the aqueous cleavage of the V-O bond of VO(OH)2-OVO(OH)2 (a cluster model of V2O5) by F⁻, 3 further explicit waters, etchant at 1 mol/L, a path on which the metal first binds the new group
functional: LC-ωPBE-D3(BJ)/SMD//B3LYP-D4
remark: this method missed its lab check; includes the metal's uptake of water; the metal may hold too few waters; forms with a further bridge, which can be much lower, were left out
Gibbs energy of the intermediate relative to the separated reactants (with the bond whole and a new group other than water on the metal, 25 °C): -16.9 kJ/mol
Gibbs energy of the product complex relative to the separated reactants (25 °C): 7.5 kJ/mol

aqueous Ge-O scission with F⁻ as the etching species (GeH2(SiH3)-OH cluster for SiGe), 3 further explicit waters, etchant at 1 mol/L, associative path
functional: PBE0-D3(BJ)/SMD//B3LYP-D4
remark: this method missed its lab check
Gibbs energy of the intermediate relative to the separated reactants (adduct, 25 °C): 47.8 kJ/mol
Gibbs energy of the product complex relative to the separated reactants (25 °C): 80.5 kJ/mol

aqueous cleavage of the Si-O bond of SiF3-OSO2OH (a cluster model of SiO2 in sulfuric acid) by HF with H3O⁺, 3 further explicit waters, etchant at 1 mol/L, its parts already together, associative path
functional: LC-ωPBE-D3(BJ)/SMD//B3LYP-D4
remark: this method missed its lab check
Gibbs energy of the intermediate relative to the separated reactants (adduct, 25 °C): -32.6 kJ/mol